Relaxed structures from a DFT study of the etch step (*NH)2(*O)SiF + HF(g) → (*NH)2SiF2 + *OH (HF breaking the Si-O back bond, with a neighbouring group of the surface as the proton's relay) on amorphous Si2N2O with 1.7 NH2, 3.4 OH and 3.4 NH per nm²

They can include metastable forms, forms that only their symmetry keeps from distorting, and reference structures, such as a clean host or a free molecule. Many lattices were held, and may come from another functional. Learned potentials proposed many of the starting structures, and made any amorphous part.

A slab (2 F, 24 H, 38 N, 17 O and 35 Si atoms), relaxed in r2SCAN+rVV10 with the first 43 atoms held:
116
Lattice="10.922 0 0 0.0679 10.7905 0 0 0 25" pbc="T T F"
H 0.708 9.594 6
H 10.115 7.177 6.79
N 0.896 10.101 6.853
H 7.609 5.787 6.981
H 4.85 7.588 7.139
H 3.106 3.447 7.18
H 0.412 4.178 7.151
H 6.426 8.573 7.28
H 3.903 5.499 7.486
H 7.761 3.693 7.649
O 9.733 1.228 7.785
H 4.053 0.94 7.923
N 7.094 8.241 7.956
Si 10.594 10.637 7.956
N 2.712 3.195 8.079
Si 4.576 6.609 8.206
Si 7.427 6.565 8.23
Si 10.137 7.73 8.165
N 9.49 9.339 8.226
N 7.232 0.273 8.261
Si 1.631 9.395 8.302
H 3.095 9.39 8.338
N 7.762 3.069 8.437
Si 1.142 3.917 8.402
H 6.286 0.528 8.525
Si 8.35 1.501 8.583
N 0.922 7.84 8.628
Si 3.59 1.934 8.909
Si 7.85 9.495 8.861
N 6.018 6.035 9.082
N 8.939 6.819 9.06
N 0.775 10.541 9.269
N 3.588 7.161 9.469
O 0.424 2.97 9.571
N 1.164 5.246 9.554
Si 1.85 6.815 9.665
O 4.874 2.335 9.835
O 2.588 1.441 10.069
Si 8.107 3.356 10.133
N 8.503 1.684 10.305
N 9.365 4.446 10.44
Si 9.002 6.091 10.548
Si 0.161 4.258 10.594
Si 1.459 0.44 10.608
N 7.651 9.659 10.613
Si 6.162 5.462 10.726
N 6.687 3.827 10.954
Si 3.833 7.169 11.188
Si 7.764 0.541 11.257
Si 5.561 2.57 11.292
O 10.335 6.606 11.292
N 2.104 7.253 11.348
O 2.453 10.027 11.263
N 7.521 6.308 11.385
O 4.794 5.884 11.495
N 0.435 1.04 11.884
N 6.264 1.113 11.964
Si 1.798 8.778 12.06
N 0.129 9.105 12.069
O 4.405 8.35 12.159
O 4.581 3.377 12.284
N 0.414 4.017 12.326
Si 7.96 9.218 12.324
N 8.801 10.732 12.534
Si 10.416 7.64 12.553
Si 10.468 10.616 12.681
Si 0.836 2.412 12.876
Si 7.988 6.416 13.028
N 8.817 7.914 12.973
N 2.45 2.226 13.336
N 6.636 9.348 13.425
Si 5.924 0.203 13.46
Si 3.691 3.355 13.611
Si 3.979 9 13.643
Si 10.734 5.071 13.705
N 0.36 6.739 13.7
N 2.31 8.679 13.711
N 4.309 10.691 13.746
N 8.969 5.165 13.767
O 3.198 4.809 14.135
O 10.894 2.14 14.265
N 6.841 6.462 14.276
O 10.74 10.461 14.302
Si 3.251 1.135 14.449
O 6.633 1.03 14.685
Si 6.468 8.119 14.699
Si 1.365 7.685 14.768
N 4.392 2.406 14.853
O 6.741 3.756 14.945
Si 7.693 5.069 14.994
N 4.774 8.267 14.995
Si 0.336 0.869 15.24
N 0.603 4.567 15.151
Si 6.01 2.358 15.409
Si 2.225 5.036 15.438
H 4.267 7.455 15.357
N 2.011 0.693 15.536
H 0.337 3.667 15.526
H 10.773 9.097 15.524
N 2.359 6.694 15.766
O 0.477 8.459 15.896
O 7.361 8.541 15.998
H 4.583 9.406 16.155
H 2.274 0.101 16.319
H 7.669 7.802 16.538
N 8.242 5.321 16.583
H 9.531 0.852 16.652
O 10.489 0.95 16.659
F 2.743 4.218 16.694
H 9.185 5.668 16.707
H 2.207 6.934 16.742
F 4.403 10.138 16.784
N 6.292 2.155 17.077
H 8.033 4.613 17.274
H 6.097 1.219 17.416
H 5.861 2.82 17.707

A slab (2 F, 24 H, 38 N, 17 O and 35 Si atoms), relaxed in r2SCAN+rVV10 with the first 43 atoms held:
116
Lattice="10.922 0 0 0.0679 10.7905 0 0 0 25" pbc="T T F"
H 0.708 9.594 6
H 10.115 7.177 6.79
N 0.896 10.101 6.853
H 7.609 5.787 6.981
H 4.85 7.588 7.139
H 3.106 3.447 7.18
H 0.412 4.178 7.151
H 6.426 8.573 7.28
H 3.903 5.499 7.486
H 7.761 3.693 7.649
O 9.733 1.228 7.785
H 4.053 0.94 7.923
N 7.094 8.241 7.956
Si 10.594 10.637 7.956
N 2.712 3.195 8.079
Si 4.576 6.609 8.206
Si 7.427 6.565 8.23
Si 10.137 7.73 8.165
N 9.49 9.339 8.226
N 7.232 0.273 8.261
Si 1.631 9.395 8.302
H 3.095 9.39 8.338
N 7.762 3.069 8.437
Si 1.142 3.917 8.402
H 6.286 0.528 8.525
Si 8.35 1.501 8.583
N 0.922 7.84 8.628
Si 3.59 1.934 8.909
Si 7.85 9.495 8.861
N 6.018 6.035 9.082
N 8.939 6.819 9.06
N 0.775 10.541 9.269
N 3.588 7.161 9.469
O 0.424 2.97 9.571
N 1.164 5.246 9.554
Si 1.85 6.815 9.665
O 4.874 2.335 9.835
O 2.588 1.441 10.069
Si 8.107 3.356 10.133
N 8.503 1.684 10.305
N 9.365 4.446 10.44
Si 9.002 6.091 10.548
Si 0.161 4.258 10.594
Si 1.449 0.453 10.611
N 7.634 9.667 10.618
Si 6.165 5.461 10.729
N 6.686 3.825 10.957
Si 3.827 7.167 11.19
Si 7.748 0.553 11.265
Si 5.548 2.577 11.295
O 10.326 6.637 11.28
N 2.103 7.278 11.344
O 2.445 10.044 11.289
N 7.527 6.304 11.387
O 4.802 5.897 11.498
N 0.407 1.062 11.867
N 6.25 1.12 12.003
Si 1.766 8.792 12.067
N 0.104 9.13 12.069
O 4.543 3.392 12.237
O 4.422 8.333 12.192
N 0.431 4.038 12.308
Si 7.956 9.225 12.321
N 8.778 10.743 12.546
Si 10.409 7.654 12.552
Si 10.452 10.646 12.677
Si 0.824 2.442 12.86
Si 8.028 6.4 13.021
N 8.808 7.926 12.979
N 2.444 2.198 13.279
Si 5.939 0.221 13.516
N 6.64 9.354 13.458
Si 3.64 3.395 13.559
Si 3.924 9.02 13.609
N 0.366 6.773 13.681
N 2.281 8.701 13.719
Si 10.83 5.084 13.761
N 9.019 5.187 13.791
N 4.327 10.665 13.856
O 3.125 4.83 14.028
O 10.878 2.196 14.246
N 6.851 6.457 14.245
O 10.72 10.527 14.3
Si 3.23 1.171 14.428
Si 6.533 8.085 14.668
O 6.606 1.042 14.77
N 4.372 2.436 14.794
O 6.768 3.747 14.81
Si 1.322 7.68 14.801
Si 7.716 5.052 14.973
N 4.743 8.13 14.97
N 0.766 4.63 15.142
H 4.317 7.197 15.14
Si 0.319 0.946 15.229
Si 5.971 2.438 15.381
H 10.782 9.2 15.431
N 1.998 0.734 15.528
Si 2.535 5.048 15.614
H 0.441 3.83 15.661
N 2.318 6.762 15.802
H 4.553 8.643 15.832
O 0.419 8.533 15.859
F 4.178 5.195 16.15
O 7.218 8.505 16.08
H 2.199 0.177 16.35
H 9.532 0.915 16.649
N 8.207 5.316 16.577
H 7.605 7.76 16.565
O 10.49 1.008 16.658
H 9.192 5.506 16.726
F 2.344 4 16.848
H 2.352 7.084 16.762
N 6.175 2.408 17.075
H 7.857 4.678 17.281
H 6.214 1.51 17.536
H 5.562 3.03 17.589

A slab (2 F, 24 H, 38 N, 17 O and 35 Si atoms), relaxed in r2SCAN+rVV10 with the first 43 atoms held:
116
Lattice="10.922 0 0 0.0679 10.7905 0 0 0 25" pbc="T T F"
H 0.708 9.594 6
H 10.115 7.177 6.79
N 0.896 10.101 6.853
H 7.609 5.787 6.981
H 4.85 7.588 7.139
H 3.106 3.447 7.18
H 0.412 4.178 7.151
H 6.426 8.573 7.28
H 3.903 5.499 7.486
H 7.761 3.693 7.649
O 9.733 1.228 7.785
H 4.053 0.94 7.923
N 7.094 8.241 7.956
Si 10.594 10.637 7.956
N 2.712 3.195 8.079
Si 4.576 6.609 8.206
Si 7.427 6.565 8.23
Si 10.137 7.73 8.165
N 9.49 9.339 8.226
N 7.232 0.273 8.261
Si 1.631 9.395 8.302
H 3.095 9.39 8.338
N 7.762 3.069 8.437
Si 1.142 3.917 8.402
H 6.286 0.528 8.525
Si 8.35 1.501 8.583
N 0.922 7.84 8.628
Si 3.59 1.934 8.909
Si 7.85 9.495 8.861
N 6.018 6.035 9.082
N 8.939 6.819 9.06
N 0.775 10.541 9.269
N 3.588 7.161 9.469
O 0.424 2.97 9.571
N 1.164 5.246 9.554
Si 1.85 6.815 9.665
O 4.874 2.335 9.835
O 2.588 1.441 10.069
Si 8.107 3.356 10.133
N 8.503 1.684 10.305
N 9.365 4.446 10.44
Si 9.002 6.091 10.548
Si 0.161 4.258 10.594
Si 1.452 0.45 10.606
N 7.642 9.668 10.622
Si 6.166 5.462 10.73
N 6.684 3.828 10.961
Si 3.834 7.165 11.182
Si 7.752 0.556 11.271
Si 5.526 2.597 11.312
O 10.328 6.622 11.291
N 2.108 7.268 11.342
O 2.454 10.036 11.265
N 7.528 6.308 11.392
O 4.804 5.897 11.498
N 0.416 1.044 11.868
N 6.257 1.136 12.004
Si 1.773 8.789 12.042
N 0.111 9.115 12.064
O 4.451 8.341 12.152
O 4.521 3.425 12.256
N 0.425 4.024 12.307
Si 7.967 9.221 12.324
Si 10.424 7.641 12.564
N 8.787 10.74 12.551
Si 10.462 10.63 12.687
Si 0.819 2.422 12.864
Si 8.029 6.401 13.026
N 8.822 7.921 12.991
N 2.438 2.219 13.281
Si 5.95 0.227 13.507
N 6.644 9.346 13.453
Si 3.614 3.443 13.601
Si 3.959 9.035 13.564
Si 10.825 5.056 13.721
N 0.395 6.741 13.68
N 2.319 8.696 13.678
N 9.024 5.182 13.788
N 4.335 10.678 13.807
O 10.841 2.133 14.217
O 3.055 4.828 14.158
N 6.859 6.45 14.262
O 10.747 10.466 14.307
Si 3.245 1.176 14.391
N 4.41 2.408 14.739
Si 1.429 7.637 14.749
Si 6.518 8.081 14.67
O 6.638 1.019 14.77
O 6.779 3.739 14.84
Si 7.732 5.04 14.981
N 4.738 8.186 14.968
N 0.689 4.492 15.12
Si 0.33 0.912 15.217
H 4.142 7.334 15.215
Si 5.98 2.407 15.374
N 2.018 0.734 15.505
H 10.884 9.112 15.456
N 2.513 6.748 15.735
H 0.096 4.09 15.835
Si 2.246 5.012 15.78
H 4.602 8.798 15.776
O 0.552 8.455 15.859
O 7.204 8.513 16.082
H 2.223 0.14 16.301
F 3.502 4.231 16.471
H 9.557 0.843 16.647
N 8.218 5.276 16.587
H 7.581 7.777 16.585
O 10.511 0.968 16.653
H 2.335 7.073 16.686
H 9.156 5.6 16.786
N 6.145 2.353 17.072
H 7.905 4.608 17.28
F 1.532 5.053 17.309
H 6.29 1.452 17.505
H 5.456 2.88 17.596

A slab (2 F, 24 H, 38 N, 17 O and 35 Si atoms), relaxed in r2SCAN+rVV10 with the first 43 atoms held:
116
Lattice="10.922 0 0 0.0679 10.7905 0 0 0 25" pbc="T T F"
H 0.708 9.594 6
H 10.115 7.177 6.79
N 0.896 10.101 6.853
H 7.609 5.787 6.981
H 4.85 7.588 7.139
H 3.106 3.447 7.18
H 0.412 4.178 7.151
H 6.426 8.573 7.28
H 3.903 5.499 7.486
H 7.761 3.693 7.649
O 9.733 1.228 7.785
H 4.053 0.94 7.923
N 7.094 8.241 7.956
Si 10.594 10.637 7.956
N 2.712 3.195 8.079
Si 4.576 6.609 8.206
Si 7.427 6.565 8.23
Si 10.137 7.73 8.165
N 9.49 9.339 8.226
N 7.232 0.273 8.261
Si 1.631 9.395 8.302
H 3.095 9.39 8.338
N 7.762 3.069 8.437
Si 1.142 3.917 8.402
H 6.286 0.528 8.525
Si 8.35 1.501 8.583
N 0.922 7.84 8.628
Si 3.59 1.934 8.909
Si 7.85 9.495 8.861
N 6.018 6.035 9.082
N 8.939 6.819 9.06
N 0.775 10.541 9.269
N 3.588 7.161 9.469
O 0.424 2.97 9.571
N 1.164 5.246 9.554
Si 1.85 6.815 9.665
O 4.874 2.335 9.835
O 2.588 1.441 10.069
Si 8.107 3.356 10.133
N 8.503 1.684 10.305
N 9.365 4.446 10.44
Si 9.002 6.091 10.548
Si 0.161 4.258 10.594
Si 1.458 0.441 10.613
N 7.652 9.655 10.614
Si 6.162 5.461 10.725
N 6.688 3.827 10.953
Si 3.832 7.201 11.181
Si 7.768 0.533 11.253
Si 5.579 2.547 11.281
O 10.331 6.619 11.29
N 2.103 7.261 11.346
O 2.442 10.032 11.286
N 7.516 6.314 11.373
O 4.799 5.91 11.511
N 0.446 1.05 11.9
N 6.27 1.095 11.962
Si 1.797 8.775 12.084
N 0.129 9.11 12.097
O 4.383 8.386 12.152
O 4.595 3.316 12.268
N 0.403 4.031 12.335
Si 7.948 9.22 12.334
N 8.799 10.732 12.535
Si 10.405 7.643 12.56
Si 10.465 10.626 12.687
Si 0.837 2.437 12.881
Si 7.974 6.421 13.017
N 8.806 7.917 12.976
N 2.443 2.307 13.373
N 6.624 9.349 13.438
Si 5.917 0.2 13.467
H 4.077 5.554 13.53
Si 3.718 3.408 13.605
Si 10.718 5.082 13.712
N 8.953 5.168 13.736
N 0.345 6.73 13.701
N 2.302 8.651 13.737
Si 3.968 8.998 13.674
N 4.297 10.705 13.774
O 3.405 4.966 13.905
O 10.897 2.162 14.27
N 6.824 6.452 14.259
O 10.708 10.499 14.315
Si 3.249 1.181 14.44
O 6.623 1.036 14.693
Si 6.435 8.103 14.712
Si 1.336 7.651 14.782
N 4.389 2.443 14.86
O 6.737 3.761 14.893
Si 7.693 5.07 14.972
N 4.754 8.198 14.95
Si 0.335 0.895 15.242
N 0.398 4.564 15.235
Si 6.009 2.381 15.392
H 4.258 7.413 15.365
H 10.773 9.159 15.405
N 2.014 0.687 15.517
H 0.083 3.632 15.48
O 0.422 8.503 15.837
N 2.194 6.657 15.898
O 7.328 8.499 16.02
H 2.289 10.762 16.207
Si 1.526 5.161 16.344
H 7.721 7.747 16.482
N 8.237 5.318 16.562
H 9.557 0.854 16.675
O 10.51 0.992 16.672
F 2.633 4.074 16.666
H 9.206 5.578 16.702
H 2.35 7.213 16.739
N 6.3 2.213 17.065
H 7.957 4.646 17.264
H 6.328 1.27 17.427
H 5.777 2.801 17.7
F 0.812 5.327 17.764

A slab (2 F, 24 H, 38 N, 17 O and 35 Si atoms), relaxed in r2SCAN+rVV10 with the first 43 atoms held:
116
Lattice="10.922 0 0 0.0679 10.7905 0 0 0 25" pbc="T T F"
H 0.708 9.594 6
H 10.115 7.177 6.79
N 0.896 10.101 6.853
H 7.609 5.787 6.981
H 4.85 7.588 7.139
H 3.106 3.447 7.18
H 0.412 4.178 7.151
H 6.426 8.573 7.28
H 3.903 5.499 7.486
H 7.761 3.693 7.649
O 9.733 1.228 7.785
H 4.053 0.94 7.923
N 7.094 8.241 7.956
Si 10.594 10.637 7.956
N 2.712 3.195 8.079
Si 4.576 6.609 8.206
Si 7.427 6.565 8.23
Si 10.137 7.73 8.165
N 9.49 9.339 8.226
N 7.232 0.273 8.261
Si 1.631 9.395 8.302
H 3.095 9.39 8.338
N 7.762 3.069 8.437
Si 1.142 3.917 8.402
H 6.286 0.528 8.525
Si 8.35 1.501 8.583
N 0.922 7.84 8.628
Si 3.59 1.934 8.909
Si 7.85 9.495 8.861
N 6.018 6.035 9.082
N 8.939 6.819 9.06
N 0.775 10.541 9.269
N 3.588 7.161 9.469
O 0.424 2.97 9.571
N 1.164 5.246 9.554
Si 1.85 6.815 9.665
O 4.874 2.335 9.835
O 2.588 1.441 10.069
Si 8.107 3.356 10.133
N 8.503 1.684 10.305
N 9.365 4.446 10.44
Si 9.002 6.091 10.548
Si 0.161 4.258 10.594
Si 1.458 0.441 10.608
N 7.653 9.66 10.611
Si 6.164 5.463 10.729
N 6.687 3.828 10.954
Si 3.832 7.165 11.186
Si 7.764 0.542 11.256
Si 5.561 2.571 11.292
O 10.334 6.607 11.294
N 2.103 7.252 11.347
O 2.452 10.027 11.259
N 7.524 6.308 11.392
O 4.794 5.881 11.495
N 0.435 1.041 11.886
N 6.264 1.113 11.963
O 4.405 8.348 12.15
Si 1.794 8.779 12.054
N 0.127 9.108 12.062
O 4.584 3.371 12.292
N 0.415 4.019 12.326
Si 7.959 9.216 12.319
N 8.797 10.732 12.536
Si 10.419 7.642 12.552
Si 10.465 10.616 12.678
Si 0.835 2.416 12.879
Si 7.999 6.422 13.036
N 8.822 7.921 12.977
N 2.45 2.225 13.337
N 6.626 9.339 13.41
Si 5.922 0.197 13.452
Si 3.691 3.352 13.617
Si 3.973 9 13.627
Si 10.742 5.075 13.711
N 0.368 6.743 13.698
N 2.306 8.683 13.703
N 4.306 10.687 13.734
N 8.982 5.178 13.779
O 3.213 4.808 14.141
O 10.898 2.137 14.268
N 6.853 6.467 14.286
O 10.733 10.458 14.301
Si 3.25 1.127 14.439
O 6.619 1.01 14.695
Si 6.451 8.107 14.692
O 6.795 3.7 14.806
Si 1.373 7.683 14.767
N 4.386 2.393 14.861
Si 7.695 5.042 14.985
N 4.756 8.262 14.982
N 0.624 4.564 15.141
Si 0.344 0.863 15.232
H 4.243 7.451 15.344
Si 6.008 2.38 15.38
Si 2.237 5.035 15.444
N 2.018 0.676 15.531
H 10.778 9.084 15.528
H 0.303 3.719 15.591
N 2.374 6.696 15.762
O 0.502 8.468 15.901
O 7.311 8.48 16.032
H 4.609 9.367 16.111
H 2.27 0.068 16.305
H 7.053 9.306 16.458
H 9.545 0.803 16.621
N 8.218 5.114 16.588
O 10.497 0.934 16.657
F 2.746 4.22 16.702
H 2.214 6.934 16.738
F 4.555 10.106 16.771
H 8.787 5.899 16.877
N 6.177 2.398 17.07
H 7.552 4.869 17.309
H 7.096 2.477 17.482
H 5.596 1.771 17.61

A slab (2 F, 24 H, 38 N, 17 O and 35 Si atoms), relaxed in r2SCAN+rVV10 with the first 43 atoms held:
116
Lattice="10.922 0 0 0.0679 10.7905 0 0 0 25" pbc="T T F"
H 0.708 9.594 6
H 10.115 7.177 6.79
N 0.896 10.101 6.853
H 7.609 5.787 6.981
H 4.85 7.588 7.139
H 3.106 3.447 7.18
H 0.412 4.178 7.151
H 6.426 8.573 7.28
H 3.903 5.499 7.486
H 7.761 3.693 7.649
O 9.733 1.228 7.785
H 4.053 0.94 7.923
N 7.094 8.241 7.956
Si 10.594 10.637 7.956
N 2.712 3.195 8.079
Si 4.576 6.609 8.206
Si 7.427 6.565 8.23
Si 10.137 7.73 8.165
N 9.49 9.339 8.226
N 7.232 0.273 8.261
Si 1.631 9.395 8.302
H 3.095 9.39 8.338
N 7.762 3.069 8.437
Si 1.142 3.917 8.402
H 6.286 0.528 8.525
Si 8.35 1.501 8.583
N 0.922 7.84 8.628
Si 3.59 1.934 8.909
Si 7.85 9.495 8.861
N 6.018 6.035 9.082
N 8.939 6.819 9.06
N 0.775 10.541 9.269
N 3.588 7.161 9.469
O 0.424 2.97 9.571
N 1.164 5.246 9.554
Si 1.85 6.815 9.665
O 4.874 2.335 9.835
O 2.588 1.441 10.069
Si 8.107 3.356 10.133
N 8.503 1.684 10.305
N 9.365 4.446 10.44
Si 9.002 6.091 10.548
Si 0.161 4.258 10.594
Si 1.459 0.44 10.608
N 7.65 9.659 10.614
Si 6.162 5.462 10.726
N 6.687 3.828 10.955
Si 3.834 7.169 11.188
Si 7.763 0.541 11.257
Si 5.561 2.57 11.292
O 10.334 6.607 11.293
N 2.104 7.253 11.348
O 2.452 10.027 11.263
N 7.521 6.309 11.384
O 4.795 5.885 11.495
N 0.434 1.041 11.884
N 6.264 1.113 11.965
Si 1.797 8.779 12.061
N 0.129 9.106 12.071
O 4.406 8.349 12.161
O 4.581 3.379 12.283
N 0.414 4.018 12.325
Si 7.959 9.219 12.326
N 8.8 10.733 12.535
Si 10.415 7.642 12.553
Si 10.467 10.617 12.681
Si 0.836 2.413 12.875
Si 7.986 6.416 13.027
N 8.816 7.914 12.975
N 2.45 2.229 13.334
N 6.635 9.349 13.429
Si 5.924 0.205 13.462
Si 3.691 3.358 13.609
Si 3.98 9.002 13.644
Si 10.735 5.073 13.703
N 0.36 6.74 13.699
N 2.31 8.681 13.711
N 4.308 10.694 13.744
N 8.969 5.164 13.765
O 3.198 4.813 14.133
O 10.895 2.143 14.265
N 6.837 6.459 14.272
O 10.739 10.465 14.303
Si 3.251 1.138 14.448
O 6.631 1.036 14.685
Si 6.467 8.115 14.703
Si 1.365 7.687 14.768
N 4.391 2.409 14.851
O 6.74 3.763 14.97
Si 7.697 5.073 14.996
N 4.775 8.274 14.997
Si 0.336 0.873 15.241
N 0.601 4.57 15.151
Si 6.006 2.359 15.416
Si 2.225 5.04 15.435
H 4.265 7.467 15.368
N 2.011 0.696 15.536
H 0.346 3.66 15.51
H 10.773 9.101 15.517
N 2.358 6.697 15.767
O 0.474 8.461 15.893
O 7.353 8.515 16.012
H 4.593 9.424 16.156
H 2.276 0.108 16.321
H 7.728 7.763 16.49
N 8.279 5.356 16.569
H 9.532 0.871 16.654
O 10.491 0.956 16.661
F 2.742 4.218 16.689
H 9.251 5.626 16.658
H 2.2 6.933 16.742
F 4.417 10.161 16.779
N 6.275 2.144 17.083
H 8.028 4.705 17.301
H 6.053 1.212 17.417
H 5.859 2.818 17.713

A slab (2 F, 24 H, 38 N, 17 O and 35 Si atoms), relaxed in r2SCAN+rVV10 with the first 43 atoms held:
116
Lattice="10.922 0 0 0.0679 10.7905 0 0 0 25" pbc="T T F"
H 0.708 9.594 6
H 10.115 7.177 6.79
N 0.896 10.101 6.853
H 7.609 5.787 6.981
H 4.85 7.588 7.139
H 3.106 3.447 7.18
H 0.412 4.178 7.151
H 6.426 8.573 7.28
H 3.903 5.499 7.486
H 7.761 3.693 7.649
O 9.733 1.228 7.785
H 4.053 0.94 7.923
N 7.094 8.241 7.956
Si 10.594 10.637 7.956
N 2.712 3.195 8.079
Si 4.576 6.609 8.206
Si 7.427 6.565 8.23
Si 10.137 7.73 8.165
N 9.49 9.339 8.226
N 7.232 0.273 8.261
Si 1.631 9.395 8.302
H 3.095 9.39 8.338
N 7.762 3.069 8.437
Si 1.142 3.917 8.402
H 6.286 0.528 8.525
Si 8.35 1.501 8.583
N 0.922 7.84 8.628
Si 3.59 1.934 8.909
Si 7.85 9.495 8.861
N 6.018 6.035 9.082
N 8.939 6.819 9.06
N 0.775 10.541 9.269
N 3.588 7.161 9.469
O 0.424 2.97 9.571
N 1.164 5.246 9.554
Si 1.85 6.815 9.665
O 4.874 2.335 9.835
O 2.588 1.441 10.069
Si 8.107 3.356 10.133
N 8.503 1.684 10.305
N 9.365 4.446 10.44
Si 9.002 6.091 10.548
Si 0.161 4.258 10.594
Si 1.464 0.434 10.614
N 7.659 9.665 10.612
Si 6.161 5.458 10.719
N 6.69 3.826 10.953
Si 3.831 7.162 11.193
Si 7.775 0.542 11.261
Si 5.573 2.558 11.283
O 10.33 6.617 11.294
N 2.097 7.242 11.349
O 2.445 10.02 11.283
N 7.512 6.319 11.37
O 4.799 5.883 11.484
N 0.461 1.038 11.911
N 6.275 1.108 11.968
Si 1.802 8.758 12.076
N 0.137 9.101 12.107
O 4.38 8.364 12.153
O 4.579 3.308 12.27
N 0.388 4.025 12.342
Si 7.955 9.225 12.316
N 8.811 10.734 12.54
Si 10.399 7.639 12.564
Si 10.476 10.616 12.703
Si 0.843 2.434 12.882
Si 7.962 6.43 13.013
N 8.8 7.923 12.969
Si 5.901 0.2 13.447
N 2.445 2.324 13.387
N 6.618 9.361 13.401
Si 3.722 3.444 13.615
Si 10.665 5.068 13.708
N 8.917 5.165 13.718
N 0.317 6.716 13.717
N 2.312 8.62 13.733
Si 3.972 8.987 13.664
O 3.487 5.012 13.836
N 4.286 10.699 13.769
O 10.888 2.136 14.261
N 6.838 6.492 14.283
O 10.717 10.466 14.34
Si 3.252 1.193 14.437
H 3.088 5.416 14.637
O 6.585 0.989 14.722
Si 6.446 8.137 14.686
O 6.81 3.713 14.819
Si 1.356 7.612 14.761
N 4.396 2.459 14.873
Si 7.659 5.092 14.978
N 4.76 8.203 14.963
Si 0.344 0.884 15.243
N 0.299 4.523 15.242
H 4.38 7.283 15.163
Si 6.033 2.391 15.376
H 10.925 3.576 15.447
N 2.023 0.677 15.514
H 10.867 9.115 15.497
N 2.206 6.465 15.767
O 0.536 8.454 15.892
O 7.381 8.525 15.974
H 7.474 9.469 16.136
H 2.299 10.725 16.173
Si 1.263 5.196 16.438
H 2.754 6.94 16.483
N 8.035 5.316 16.609
H 9.559 1.048 16.673
O 10.521 1.024 16.675
H 8.445 6.199 16.885
N 6.405 2.3 17.041
F 2.245 4.108 17.041
H 8.426 4.554 17.145
H 6.03 1.526 17.573
H 6.294 3.152 17.575
F 0.434 5.677 17.702

A slab (2 F, 24 H, 38 N, 17 O and 35 Si atoms), relaxed in r2SCAN+rVV10 with the first 43 atoms held:
116
Lattice="10.922 0 0 0.0679 10.7905 0 0 0 25" pbc="T T F"
H 0.708 9.594 6
H 10.115 7.177 6.79
N 0.896 10.101 6.853
H 7.609 5.787 6.981
H 4.85 7.588 7.139
H 3.106 3.447 7.18
H 0.412 4.178 7.151
H 6.426 8.573 7.28
H 3.903 5.499 7.486
H 7.761 3.693 7.649
O 9.733 1.228 7.785
H 4.053 0.94 7.923
N 7.094 8.241 7.956
Si 10.594 10.637 7.956
N 2.712 3.195 8.079
Si 4.576 6.609 8.206
Si 7.427 6.565 8.23
Si 10.137 7.73 8.165
N 9.49 9.339 8.226
N 7.232 0.273 8.261
Si 1.631 9.395 8.302
H 3.095 9.39 8.338
N 7.762 3.069 8.437
Si 1.142 3.917 8.402
H 6.286 0.528 8.525
Si 8.35 1.501 8.583
N 0.922 7.84 8.628
Si 3.59 1.934 8.909
Si 7.85 9.495 8.861
N 6.018 6.035 9.082
N 8.939 6.819 9.06
N 0.775 10.541 9.269
N 3.588 7.161 9.469
O 0.424 2.97 9.571
N 1.164 5.246 9.554
Si 1.85 6.815 9.665
O 4.874 2.335 9.835
O 2.588 1.441 10.069
Si 8.107 3.356 10.133
N 8.503 1.684 10.305
N 9.365 4.446 10.44
Si 9.002 6.091 10.548
Si 0.161 4.258 10.594
Si 1.464 0.434 10.613
N 7.661 9.659 10.611
Si 6.163 5.46 10.722
N 6.69 3.827 10.953
Si 3.832 7.164 11.195
Si 7.772 0.538 11.256
Si 5.573 2.555 11.283
O 10.33 6.623 11.288
N 2.098 7.246 11.349
O 2.447 10.024 11.287
N 7.514 6.323 11.376
O 4.8 5.885 11.487
N 0.454 1.038 11.905
N 6.268 1.097 11.954
Si 1.809 8.761 12.08
N 0.142 9.102 12.117
O 4.379 8.364 12.16
O 4.583 3.304 12.275
N 0.391 4.024 12.338
Si 7.955 9.222 12.318
N 8.809 10.732 12.535
Si 10.406 7.636 12.562
Si 10.473 10.618 12.699
Si 0.839 2.432 12.874
Si 7.966 6.434 13.02
N 8.811 7.927 12.982
Si 5.908 0.202 13.449
N 2.442 2.31 13.372
N 6.623 9.358 13.408
Si 3.71 3.439 13.61
Si 10.669 5.06 13.705
N 8.92 5.162 13.72
N 0.326 6.704 13.706
N 2.316 8.619 13.738
Si 3.978 8.985 13.676
O 3.458 5.007 13.823
N 4.293 10.698 13.786
O 10.878 2.149 14.249
N 6.863 6.508 14.305
O 10.71 10.484 14.341
Si 3.245 1.191 14.441
H 3.063 5.401 14.629
O 6.599 1.039 14.679
Si 6.446 8.151 14.715
O 6.723 3.76 14.804
Si 1.354 7.607 14.754
N 4.367 2.468 14.885
Si 7.662 5.075 14.977
N 4.76 8.194 14.976
H 4.396 7.262 15.148
Si 0.332 0.91 15.244
N 0.3 4.524 15.246
Si 6.009 2.402 15.362
H 10.94 9.191 15.393
N 2.008 0.695 15.52
H 10.85 3.615 15.496
N 2.189 6.47 15.778
O 0.485 8.461 15.843
H 8.208 8.626 16.008
O 7.247 8.629 16.058
H 2.288 10.786 16.224
Si 1.237 5.213 16.453
H 2.758 6.941 16.479
N 8.113 5.151 16.597
H 9.537 1.018 16.662
O 10.5 1.041 16.67
H 8.809 5.79 16.949
N 6.386 2.261 17.024
F 2.203 4.146 17.114
H 8.056 4.308 17.152
H 6.318 1.333 17.42
H 5.973 2.927 17.664
F 0.364 5.721 17.68
